DFT results

At the ωB97X-D3(BJ) level, gaseous CrI2⁺ (sextet, rearranged, cation of: chromium diiodide) shows a Cr-I distance (min.) of 2.549 Å and an I–Cr–I valence angle of 72 °.